Computed values

Task: estimate the r²SCAN-D4//ωB97X-D3(BJ) result for the gas-phase ion-pair formation e⁻ + GeH2(NHMe2) → GeH2⁻ + HNMe2⁺ + e⁻ (remark: not checked against measurements).
Answer: 0 K thermochemical limit for the reaction 7.96 eV

Q: What does rev-vdW-DF2 give for surface-bound MoOBr on (001)-oriented, Mo/N-terminated beta-phase Mo2N (remark: this method missed its lab check on binding energies)?
A: The harmonic Gibbs free energy of adsorption at 10 Pa and 200 °C is -4.49 eV, the harmonic Gibbs free energy of adsorption at 10 Pa and 300 °C is -4.19 eV and the harmonic Gibbs free energy of adsorption at 10 Pa and 400 °C is -3.89 eV.

Q: What does r²SCAN with HSE06 band edges give for Se on O's site in monoclinic HfO2 [P21/c] (on the 4e site with 3 Hf + 1 O neighbours at a mean 2.19 Å, with the pure elements as reservoirs) (remark: not checked against measurements)?
A: The formation energy with the Fermi level at midgap is 6.74 eV and the thermodynamically stable charge state at E_F = E_VBM + E_g/2 is 0.00 e.

Task: estimate the HSE06 result for hexagonal wurtzite Zn0.67Mg0.33O with 4.17% anion-site S doping (zero pressure, one Zn32Mg16O46S2 SQS) (remark: this method missed its lab check).
Answer: calculated E_g (counting any defect levels) 3.1 eV